Simulation summary

CuO (P4$_2$/mmc) | vdW-DF-cx (remark: doubtful: it includes the strain energy of another functional's geometry) | energy of formation -0.69 eV per atom [observed: CuO (C2/c): formation enthalpy -157 kJ/mol (298 K)]
ilmenite CdTiO3 (R-3) | BLYP | energy of formation -2.58 eV per atom [observed: formation enthalpy -1186.6 kJ/mol, or -2.4597 eV/atom (hexagonal, 298 K)]
NiSi (Pmmn) | r²SCAN | energy of formation -0.40 eV per atom [observed: NiSi (Pnma): formation enthalpy -89.6 kJ/mol (298 K)]
Cd2AsBr (R3m), sheet, 1 layer | PET-OMat-S+D3(BJ) (machine-learned potential) | energy of formation -0.26 eV per atom
Mg2ZnO3 (P21/m) | RPBE | energy of formation -2.09 eV per atom
Al$_4$B$_4$N$_4$SbAs$_3$ (P$\bar{6}$m2) | PBE+D3(BJ) | energy of formation -0.04 eV per atom
YAl$_4$ (Imma) | r²SCAN | energy of formation -0.37 eV per atom
SnGe3O8 (P2) | r²SCAN | energy of formation -1.82 eV per atom
Bi$_3$SbSe$_3$Te$_3$ (Pm), two-dimensional structure, 1-layer | PET-MAD-S 1.6+D3(BJ) (machine-learned potential) | energy of formation -0.24 eV per atom
SnCuO$_2$ (P4mm) | PBE+D3(BJ) | energy of formation -0.79 eV per atom
CoNiRu (Imm2) | RPBE (remark: doubtful: it includes the strain energy of another functional's geometry) | energy of formation 0.16 eV per atom
Ga$_2$AlAs$_2$Sb (P3m1) | r²SCAN | energy of formation -0.39 eV per atom
HfSTe (P3m1), two-dimensional structure, 1-layer | DFT-LDA (remark: doubtful: it includes the strain energy of another functional's geometry) | energy of formation -1.18 eV per atom
InMo3 (Fm-3m) | PET-MAD-S 1.6 (machine-learned potential) | energy of formation 0.34 eV per atom
Al$_6$As$_2$PSb$_3$ (Cm) | PET-MAD-S 1.6+D3(BJ) (machine-learned potential) | energy of formation -0.37 eV per atom
InGaAl2O6 (R3) | r²SCAN+D4 | energy of formation -2.63 eV per atom